First-principles data

| compound | system | theory | remark | result |
|---|---|---|---|---|
| the gas-phase protolysis Hf(OH)2I2 + H2O → Hf(OH)3I + HI | - | transition-state theory with Eckart tunneling on r2SCAN-D4//ωB97X-D3(BJ) | the same calculation in ωB97M-V missed its lab check on rates | log10 of the rate constant in cm³ molecule⁻¹ s⁻¹ (100 °C, high-pressure limit) -15.3; log10 of the rate constant in cm³ molecule⁻¹ s⁻¹ (200 °C, high-pressure limit) -14.9; log10 of the rate constant in cm³ molecule⁻¹ s⁻¹ (300 °C, high-pressure limit) -14.5; log10 of the rate constant in cm³ molecule⁻¹ s⁻¹ (400 °C, high-pressure limit) -14.3 |
| the gas-phase silylation VOCl3 + SiHCl3 → VO(SiCl3)Cl2 + HCl | - | transition-state theory with Eckart tunneling on PW6B95-D3(BJ)//ωB97X-D3(BJ) | not checked against measurements | log10 of the rate constant in cm³ molecule⁻¹ s⁻¹ (100 °C, high-pressure limit) -37.8; log10 of the rate constant in cm³ molecule⁻¹ s⁻¹ (200 °C, high-pressure limit) -32.9; log10 of the rate constant in cm³ molecule⁻¹ s⁻¹ (300 °C, high-pressure limit) -29.6; log10 of the rate constant in cm³ molecule⁻¹ s⁻¹ (400 °C, high-pressure limit) -27.3 |
| ReF6 + CH3CH(CH3)OH → Re(CH3CH(CH3)O)F5 + HF (protonolysis, gas phase) | - | transition-state theory with Eckart tunneling on ωB97M-V//ωB97X-D3(BJ) | this method missed its lab check on rates; strong spin-orbit coupling is left out | log10 of the rate constant in cm³ molecule⁻¹ s⁻¹ (100 °C, high-pressure limit) -19.9; log10 of the rate constant in cm³ molecule⁻¹ s⁻¹ (200 °C, high-pressure limit) -19.0; log10 of the rate constant in cm³ molecule⁻¹ s⁻¹ (300 °C, high-pressure limit) -18.4; log10 of the rate constant in cm³ molecule⁻¹ s⁻¹ (400 °C, high-pressure limit) -18.0 |
| the gas-phase ligand exchange Co(Me-amd)2 + BH3 → CoH(Me-amd) + BH2N(C(CH3)(NCH3))(CH3) | Me-amd: N,N'-dimethylacetamidinate | transition-state theory with Eckart tunneling on ωB97M-V//ωB97X-D3(BJ) | not checked against measurements; in ωB97M-V at 300 °C it's limited by collisions, so only an upper bound; a far lower saddle may exist; overstated, as the saddle lies below the reactants; the pair may be trapped as a complex; a second search found a slower path, over a saddle | log10 of the rate constant in cm³ molecule⁻¹ s⁻¹ (100 °C, high-pressure limit) -9.2; log10 of the rate constant in cm³ molecule⁻¹ s⁻¹ (200 °C, high-pressure limit) -9.2; log10 of the rate constant in cm³ molecule⁻¹ s⁻¹ (300 °C, high-pressure limit) -9.1; log10 of the rate constant in cm³ molecule⁻¹ s⁻¹ (400 °C, high-pressure limit) -9.1 |
| gas-phase formation of SiF(NH2)3 and HF from SiF2(NH2)2 and NH3 by protonolysis | - | transition-state theory with Eckart tunneling on PW6B95-D3(BJ)//ωB97X-D3(BJ) | the same calculation in ωB97M-V missed its lab check on rates | log10 of the rate constant in cm³ molecule⁻¹ s⁻¹ (100 °C, high-pressure limit) -26.2; log10 of the rate constant in cm³ molecule⁻¹ s⁻¹ (200 °C, high-pressure limit) -23.7; log10 of the rate constant in cm³ molecule⁻¹ s⁻¹ (300 °C, high-pressure limit) -22.0; log10 of the rate constant in cm³ molecule⁻¹ s⁻¹ (400 °C, high-pressure limit) -20.8 |
| gas-phase formation of MoO(SiCl3)Cl2 and SiCl4 from MoOCl3 and Si2Cl6 by silylation | - | transition-state theory with Eckart tunneling on PBE0-D3(BJ)//ωB97X-D3(BJ) | not checked against measurements | log10 of the rate constant in cm³ molecule⁻¹ s⁻¹ (100 °C, high-pressure limit) -39.4; log10 of the rate constant in cm³ molecule⁻¹ s⁻¹ (200 °C, high-pressure limit) -34.5; log10 of the rate constant in cm³ molecule⁻¹ s⁻¹ (300 °C, high-pressure limit) -31.3; log10 of the rate constant in cm³ molecule⁻¹ s⁻¹ (400 °C, high-pressure limit) -29.1 |
| vapor-phase ligand metathesis of WHCl5 with BH3 giving WH2Cl4 and BH2Cl | - | transition-state theory with Eckart tunneling on PBE0-D3(BJ)//ωB97X-D3(BJ) (ωB97X-V for some structures) | not checked against measurements; in ωB97M-V at 300 °C it's limited by collisions, so only an upper bound; overstated, as the saddle lies below the reactants; another path may be far faster | log10 of the rate constant in cm³ molecule⁻¹ s⁻¹ (100 °C, high-pressure limit) -9.2; log10 of the rate constant in cm³ molecule⁻¹ s⁻¹ (200 °C, high-pressure limit) -9.2; log10 of the rate constant in cm³ molecule⁻¹ s⁻¹ (300 °C, high-pressure limit) -9.1; log10 of the rate constant in cm³ molecule⁻¹ s⁻¹ (400 °C, high-pressure limit) -9.1 |
| gas-phase formation of GeH3Br and H2 from GeH4 and HBr by protonolysis | - | transition-state theory with Eckart tunneling on r2SCAN-D4//ωB97X-D3(BJ) | the same calculation in ωB97M-V missed its lab check on rates | log10 of the rate constant in cm³ molecule⁻¹ s⁻¹ (100 °C, high-pressure limit) -32.2; log10 of the rate constant in cm³ molecule⁻¹ s⁻¹ (200 °C, high-pressure limit) -27.8; log10 of the rate constant in cm³ molecule⁻¹ s⁻¹ (300 °C, high-pressure limit) -24.9; log10 of the rate constant in cm³ molecule⁻¹ s⁻¹ (400 °C, high-pressure limit) -22.9 |
| the gas-phase oxidative addition RhCl3 + HBr → RhHBrCl3 | - | transition-state theory with Eckart tunneling on ωB97M-V//ωB97X-D3(BJ) | this method missed its lab check on rates; a ground state's spin is unsure; needs a change of spin, so may be far slower; may be far slower at low pressure; a path in another spin may be far faster | log10 of the rate constant in cm³ molecule⁻¹ s⁻¹ (100 °C, triplet path, high-pressure limit) -24.0; log10 of the rate constant in cm³ molecule⁻¹ s⁻¹ (200 °C, triplet path, high-pressure limit) -21.5; log10 of the rate constant in cm³ molecule⁻¹ s⁻¹ (300 °C, triplet path, high-pressure limit) -19.9; log10 of the rate constant in cm³ molecule⁻¹ s⁻¹ (400 °C, triplet path, high-pressure limit) -18.7 |
| the gas-phase protolysis Sn(CH3)4 + HCOOH → Sn(HCOO)(CH3)3 + CH4 | - | transition-state theory with Eckart tunneling on PW6B95-D3(BJ)//ωB97X-D3(BJ) | the same calculation in ωB97M-V missed its lab check on rates | log10 of the rate constant in cm³ molecule⁻¹ s⁻¹ (100 °C, high-pressure limit) -28.1; log10 of the rate constant in cm³ molecule⁻¹ s⁻¹ (200 °C, high-pressure limit) -25.2; log10 of the rate constant in cm³ molecule⁻¹ s⁻¹ (300 °C, high-pressure limit) -23.2; log10 of the rate constant in cm³ molecule⁻¹ s⁻¹ (400 °C, high-pressure limit) -21.8 |
| the gas-phase protolysis BCl(OCH3)2 + CH3OH → B(OCH3)3 + HCl | - | transition-state theory with Eckart tunneling on CCSD(T)//ωB97X-D3(BJ) | the same calculation in ωB97M-V missed its lab check on rates | log10 of the rate constant in cm³ molecule⁻¹ s⁻¹ (100 °C, high-pressure limit) -19.1; log10 of the rate constant in cm³ molecule⁻¹ s⁻¹ (200 °C, high-pressure limit) -18.2; log10 of the rate constant in cm³ molecule⁻¹ s⁻¹ (300 °C, high-pressure limit) -17.6; log10 of the rate constant in cm³ molecule⁻¹ s⁻¹ (400 °C, high-pressure limit) -17.1 |
| gas-phase formation of Ti(CH3)(OOH)Cl2 and HCl from Ti(CH3)Cl3 and H2O2 by protonolysis | - | transition-state theory with Eckart tunneling on ωB97M-V//ωB97X-D3(BJ) | this method missed its lab check on rates | log10 of the rate constant in cm³ molecule⁻¹ s⁻¹ (100 °C, high-pressure limit) -18.2; log10 of the rate constant in cm³ molecule⁻¹ s⁻¹ (200 °C, high-pressure limit) -17.4; log10 of the rate constant in cm³ molecule⁻¹ s⁻¹ (300 °C, high-pressure limit) -16.9; log10 of the rate constant in cm³ molecule⁻¹ s⁻¹ (400 °C, high-pressure limit) -16.5 |
| the gas-phase abstraction IrCl(CO)3 + CH3 → Ir(CO)3 + CH3Cl | - | transition-state theory with Eckart tunneling on PW6B95-D3(BJ)//ωB97X-D3(BJ) | not checked against measurements; strong spin-orbit coupling is left out | log10 of the rate constant in cm³ molecule⁻¹ s⁻¹ (100 °C, high-pressure limit) -20.7; log10 of the rate constant in cm³ molecule⁻¹ s⁻¹ (200 °C, high-pressure limit) -18.9; log10 of the rate constant in cm³ molecule⁻¹ s⁻¹ (300 °C, high-pressure limit) -17.8; log10 of the rate constant in cm³ molecule⁻¹ s⁻¹ (400 °C, high-pressure limit) -16.9 |
| vapor-phase ligand metathesis of RuOF4 with SiH2Cl2 giving RuH(O)F3 and SiHCl2F | - | transition-state theory with Eckart tunneling on r2SCAN-D4//ωB97X-D3(BJ) | not checked against measurements | log10 of the rate constant in cm³ molecule⁻¹ s⁻¹ (100 °C, high-pressure limit) -20.3; log10 of the rate constant in cm³ molecule⁻¹ s⁻¹ (200 °C, high-pressure limit) -19.2; log10 of the rate constant in cm³ molecule⁻¹ s⁻¹ (300 °C, high-pressure limit) -18.4; log10 of the rate constant in cm³ molecule⁻¹ s⁻¹ (400 °C, high-pressure limit) -17.8 |
| gas-phase formation of SiCl2(OH)2 and H2 from SiHCl2OH and H2O by protonolysis | - | transition-state theory with Eckart tunneling on PBE0-D3(BJ)//ωB97X-D3(BJ) | the same calculation in ωB97M-V missed its lab check on rates | log10 of the rate constant in cm³ molecule⁻¹ s⁻¹ (100 °C, high-pressure limit) -30.9; log10 of the rate constant in cm³ molecule⁻¹ s⁻¹ (200 °C, high-pressure limit) -27.5; log10 of the rate constant in cm³ molecule⁻¹ s⁻¹ (300 °C, high-pressure limit) -25.1; log10 of the rate constant in cm³ molecule⁻¹ s⁻¹ (400 °C, high-pressure limit) -23.4 |
| gas-phase formation of Si(OH)4 and CH3OH from Si(OCH3)(OH)3 and H2O by protonolysis | - | transition-state theory with Eckart tunneling on PW6B95-D3(BJ)//ωB97X-D3(BJ) | the same calculation in ωB97M-V missed its lab check on rates | log10 of the rate constant in cm³ molecule⁻¹ s⁻¹ (100 °C, high-pressure limit) -25.7; log10 of the rate constant in cm³ molecule⁻¹ s⁻¹ (200 °C, high-pressure limit) -23.4; log10 of the rate constant in cm³ molecule⁻¹ s⁻¹ (300 °C, high-pressure limit) -21.9; log10 of the rate constant in cm³ molecule⁻¹ s⁻¹ (400 °C, high-pressure limit) -20.8 |
| gas-phase ligand exchange Rh(EtCp)(chd) + AlCl3 → Rh(chd)Cl + Al(EtCp)Cl2 | chd: 1,3-cyclohexadiene | transition-state theory with Eckart tunneling on r2SCAN-D4//ωB97X-D3(BJ) | not checked against measurements; in ωB97M-V at 300 °C it's limited by the products' separation, so only an upper bound; overstated, as the saddle lies below the reactants | log10 of the rate constant in cm³ molecule⁻¹ s⁻¹ (100 °C, high-pressure limit) -26.4; log10 of the rate constant in cm³ molecule⁻¹ s⁻¹ (200 °C, high-pressure limit) -22.5; log10 of the rate constant in cm³ molecule⁻¹ s⁻¹ (300 °C, high-pressure limit) -20.0; log10 of the rate constant in cm³ molecule⁻¹ s⁻¹ (400 °C, high-pressure limit) -18.3 |
| SnCl4 + CH3C(O)OH → Sn(CH3C(O)O)Cl3 + HCl (protonolysis, gas phase) | - | transition-state theory with Eckart tunneling on PW6B95-D3(BJ)//ωB97X-D3(BJ) | the same calculation in ωB97M-V missed its lab check on rates | log10 of the rate constant in cm³ molecule⁻¹ s⁻¹ (100 °C, high-pressure limit) -20.7; log10 of the rate constant in cm³ molecule⁻¹ s⁻¹ (200 °C, high-pressure limit) -19.3; log10 of the rate constant in cm³ molecule⁻¹ s⁻¹ (300 °C, high-pressure limit) -18.4; log10 of the rate constant in cm³ molecule⁻¹ s⁻¹ (400 °C, high-pressure limit) -17.8 |
| vapor-phase ligand metathesis of SiH(CH2CH3)(CH3)2 with Zn(C2H5)2 giving SiH(CH2CH3)2(CH3) and Zn(C2H5)(CH3) | - | transition-state theory with Eckart tunneling on ωB97M-V//ωB97X-D3(BJ) | not checked against measurements | log10 of the rate constant in cm³ molecule⁻¹ s⁻¹ (100 °C, high-pressure limit) -43.1; log10 of the rate constant in cm³ molecule⁻¹ s⁻¹ (200 °C, high-pressure limit) -37.6; log10 of the rate constant in cm³ molecule⁻¹ s⁻¹ (300 °C, high-pressure limit) -34.0; log10 of the rate constant in cm³ molecule⁻¹ s⁻¹ (400 °C, high-pressure limit) -31.4 |
| gas-phase formation of Ta(CH3CH2O)F4 and HF from TaF5 and CH3CH2OH by protonolysis | - | transition-state theory with Eckart tunneling on r2SCAN-D4//ωB97X-D3(BJ) | the same calculation in ωB97M-V missed its lab check on rates; overstated, as the saddle lies below the reactants | log10 of the rate constant in cm³ molecule⁻¹ s⁻¹ (100 °C, high-pressure limit) -12.3; log10 of the rate constant in cm³ molecule⁻¹ s⁻¹ (200 °C, high-pressure limit) -12.8; log10 of the rate constant in cm³ molecule⁻¹ s⁻¹ (300 °C, high-pressure limit) -13.1; log10 of the rate constant in cm³ molecule⁻¹ s⁻¹ (400 °C, high-pressure limit) -13.2 |
| abstraction reaction HfCl4 + GeH3 → HfCl3 + GeH3Cl in the gas phase | - | transition-state theory with Eckart tunneling on CCSD(T)//ωB97X-D3(BJ) | not checked against measurements; a lower saddle may exist; strong spin-orbit coupling is left out; its basis overbinds saddles with such heavy atoms, so the barrier is probably too low | log10 of the rate constant in cm³ molecule⁻¹ s⁻¹ (100 °C, high-pressure limit) -23.4; log10 of the rate constant in cm³ molecule⁻¹ s⁻¹ (200 °C, high-pressure limit) -21.3; log10 of the rate constant in cm³ molecule⁻¹ s⁻¹ (300 °C, high-pressure limit) -19.8; log10 of the rate constant in cm³ molecule⁻¹ s⁻¹ (400 °C, high-pressure limit) -18.8 |
| gas-phase formation of Ga(C2H5)(OH)2 and C2H6 from Ga(C2H5)2(OH) and H2O by protonolysis | - | transition-state theory with Eckart tunneling on CCSD(T)//ωB97X-D3(BJ) | the same calculation in ωB97M-V missed its lab check on rates; its basis overbinds saddles with such heavy atoms, so the barrier is probably too low | log10 of the rate constant in cm³ molecule⁻¹ s⁻¹ (100 °C, high-pressure limit) -21.3; log10 of the rate constant in cm³ molecule⁻¹ s⁻¹ (200 °C, high-pressure limit) -19.8; log10 of the rate constant in cm³ molecule⁻¹ s⁻¹ (300 °C, high-pressure limit) -18.7; log10 of the rate constant in cm³ molecule⁻¹ s⁻¹ (400 °C, high-pressure limit) -17.9 |
| gas-phase protolysis Ni(CH2CHCH2)Cp + PH3 → Ni(CH2CHCH2)(PH2) + CpH | - | transition-state theory with Eckart tunneling on r2SCAN-D4//ωB97X-D3(BJ) | the same calculation in ωB97M-V missed its lab check on rates | log10 of the rate constant in cm³ molecule⁻¹ s⁻¹ (100 °C, high-pressure limit) -26.5; log10 of the rate constant in cm³ molecule⁻¹ s⁻¹ (200 °C, high-pressure limit) -22.4; log10 of the rate constant in cm³ molecule⁻¹ s⁻¹ (300 °C, high-pressure limit) -20.4; log10 of the rate constant in cm³ molecule⁻¹ s⁻¹ (400 °C, high-pressure limit) -19.3 |
| the gas-phase protolysis TaClF4 + HCl → TaCl2F3 + HF | - | transition-state theory with Eckart tunneling on PW6B95-D3(BJ)//ωB97X-D3(BJ) | the same calculation in ωB97M-V missed its lab check on rates | log10 of the rate constant in cm³ molecule⁻¹ s⁻¹ (100 °C, high-pressure limit) -17.0; log10 of the rate constant in cm³ molecule⁻¹ s⁻¹ (200 °C, high-pressure limit) -16.2; log10 of the rate constant in cm³ molecule⁻¹ s⁻¹ (300 °C, high-pressure limit) -15.7; log10 of the rate constant in cm³ molecule⁻¹ s⁻¹ (400 °C, high-pressure limit) -15.3 |